| formula | symmetry | system | method | remark | result |
|---|---|---|---|---|---|
| abstraction reaction NbF$_{5}$ + SiCl$_{3}$ → NbF$_{4}$ + SiCl$_{3}$F in the gas phase | - | - | PBE0-D3(BJ)//ωB97X-D3(BJ) | the same calculation in ωB97M-V missed its lab check on activation energies | Δ‡H at 298 K (doublet PES, referenced to separated reactants) 5.0 kJ mol⁻¹ |
| H-covered Si(001)-2×1, with one C atom in the nearest like top site that isn't bonded to the site | - | reaction H* + H* → H2(g) (recombinative desorption) at the two atoms of one dimer (Si-H and Si-H), 2.36 nm² cell | rev-vdW-DF2//r2SCAN+rVV10 | not checked against measurements | ΔE$_{rxn}$ (separated products) 1.94 eV; E$_{rxn}$, adsorbed final state, no desorption 1.90 eV; E$_{des}$ of the gaseous product 0.04 eV |
| Ir(111)-(2×2) with 0.25 ML of O in fcc sites | - | Cl atom (bonded to Mo, and to Ir of the surface; one of 2 alike) of intact adsorbed MoO2Cl2, coverage 0.98 per nm² | RPBE ΔSCF on r2SCAN+rVV10 geometries | its lab check passed, but had no case like this; a bond of the surface opens | Cl 2p3/2 core-level binding energy relative to E$_{F}$ (calibrated against one experimental peak) 198.38 eV |
| oxygen vacancy in amorphous In–Zn–O (In:Zn = 5:1) | - | Fermi level at the conduction band minimum, against ½O2 | HISS | a learned potential made the glass; not checked against measurements | std. dev. of formation energy over sites, q = +2 0.73 eV |
| Si$_{28}$B$_{24}$N$_{54}$C$_{8}$H$_{10}$ model of amorphous SiBCN with 8 at.% hydrogen | - | one CH4 molecule, at one cell's lowest site, centred 3.06 Å from the nearest atom of the undisturbed glass, closest contact H to B 2.61 Å, at rest | r2SCAN+rVV10 | the glass is a bond-switching model; bonds of the glass change; for the intact gas, which may also react with the glass; counted from a lower form of the glass | guest harm. vib. freq. (highest, glass fixed) 3160 1/cm; rigid-host harmonic frequency ω of guest mode 2 (in descending order of frequency) 3130 1/cm; 3rd highest harmonic frequency from the guest-only partial Hessian 3110 1/cm; ω$_{harm}$ of the guest (4th highest mode, fixed host) 3010 1/cm; ω$_{harm}$ of the guest (5th highest mode, fixed host) 1520 1/cm; ω$_{harm}$ of the guest (6th highest mode, fixed host) 1520 1/cm |
| Mo | Im-3m | Br migration by the interstitial mechanism | r2SCAN + harmonic transition-state theory | not checked against measurements; the small cell strains the interstitial, raising its energy; the small cell strains the saddle, raising its energy; rough, as the barrier is comparable to kT; most of the impurity would be trapped at vacancies, so a measured diffusivity would be lower | log10 of the diffusion coefficient in m²/s at 100 °C -8.5; log10 of the diffusion coefficient in m²/s at 400 °C -8.3; log10 of the diffusion coefficient in m²/s at 800 °C -8.2; activation energy for diffusion from the Arrhenius slope at 400 °C 0.04 eV; base-10 logarithm of the Arrhenius prefactor for diffusion in m²/s at 400 °C -8.1 |
| a-InGaZnO$_{4}$ obtained at a quenching rate of 3 K ps⁻¹ | - | O atom (bonded to 1 In, 1 Ga and 1 Zn; 3.88 Å from the defect) at an O vacancy holding one H (charge -1; as H on metal; the missing O was bonded to 2 In and 1 Zn; nearest metals In at 1.8 Å, In at 1.8 Å, Zn at 2.0 Å, Ga at 3.0 Å and Ga at 3.4 Å) | DFT (r2SCAN) | such values missed their lab check; a learned potential made the glass; metals trap two of the electrons, and in HSE06 such forms are almost never as stable as charge +1 | ¹⁷O C_Q 3.96 MHz; quadrupolar asymmetry 0.43 |
| reaction NH* → H* + N* on Si-terminated TiSi(210) (axes b < c < a) | - | - | harmonic transition-state theory on r2SCAN+rVV10//rev-vdW-DF2 | the same calculation in rev-vdW-DF2 missed its lab check on barriers | log10 of the rate constant of the forward reaction in s⁻¹ at 200 °C -2.7; log10 of the rate constant of the forward reaction in s⁻¹ at 300 °C 0.1; log10 of the rate constant of the forward reaction in s⁻¹ at 400 °C 2.1; common logarithm of the rate constant of the back reaction in s⁻¹ per site, at 300 °C and unit coverages 2.5 |
| Si(001) with an overlayer of SiO$_{2}$ | - | Si atom (bonded to 3 O at 1.64 to 1.66 Å and 1 Si at 2.32 Å; 1.4 Å from the defect's centre; 4.1 Å into the amorphous SiO2 from the interface) at an O vacancy (charge 0; 5.3 Å into the amorphous SiO2 from the interface) in a stack | r2SCAN ΔSCF on HSE06 geometries | atoms' shifts narrowly missed their lab check; one small model of the interface; the frozen core made Si's shifts 12% too large in test molecules | XPS binding-energy shift of Si 2p from the same atom's defect-free value -0.75 eV |
| OH adsorbed on Al/Rh-terminated RhAl(110) | - | - | r2SCAN+rVV10//rev-vdW-DF2 | the same calculation in rev-vdW-DF2 missed its lab check | formation energy ΔE$_{f}$ with respect to gaseous H$_{2}$O and H$_{2}$ -0.76 eV |
| gaseous TaCl5(NHMe2)⁻ | - | doublet, anion of: pentachloro(dimethylamine)tantalum | ωB97X-D3(BJ) | - | largest Cl–Ta–N bond angle 173 degrees |
| isolated slab with 8 metal-atom layers built from bulk ferroelectric Pca21 HfO$_{2}$ in the (101) orientation | - | polar axis c, with 1 H2O taken up on each face and 1 × (H⁺ taken off on the positive face and H⁺ added on the negative face) per 36 Å² cell | HSE06 on r2SCAN+rVV10 geometries | this method missed its lab check; sensitive to the arrangement of H; the k-mesh can miss a band edge | IP (bulk VBM, P⁺ surface) 7.09 eV; bulk-referenced ionization potential of the negatively polarized surface 7.32 eV |
| a stack of MoS2, WS2 and MoS2 (bottom to top) in AbA BcB CaC stacking | - | sites lettered from the bottom, anions in capitals, strained to a common lattice | DFT (LDA) | not checked against measurements | VBM energy with the top-side vacuum level set to zero -5.497 eV; conduction band minimum relative to the top vacuum level -4.531 eV |
| Si(110) with a monolayer of H (one on each outermost Si atom) | - | etch step (*Si)(*SiH)2SiH + CF3(g) → (*Si)(*SiH)2Si• + CHF3(g) (CF3• taking H), 1.25 nm² cell | r2SCAN+rVV10 | its k-points omit Γ, so the gap may be too wide | slab valence band maximum (VBM) including surface states, relative to vacuum, before reaction -5.31 eV; lowest unoccupied level of the slab relative to the vacuum level before reaction -3.23 eV; vacuum-referenced energy of the slab's highest occupied state after reaction and desorption of any volatile product -5.07 eV |
| elementary step Ti(NH)Br$_{2}$* → Ti(NH)Br* + Br* at the N/Ti-terminated (100) surface of TiN | - | - | rev-vdW-DF2 | this method missed its lab check | activation energy from the adsorbed reactant 1.04 eV |
| substrate-free ZrO$_{2}$ film 8 cation layers thick, cut parallel to the (110) plane of the monoclinic P21/c crystal | - | at -1.5% biaxial strain, bare | HSE06 on r2SCAN+rVV10 geometries | not checked against measurements; the k-mesh can miss a band edge | mean IE of the two faces 6.65 eV; mean electron affinity of the two faces 1.48 eV; theoretical band gap (counting any surface states) 5.17 eV |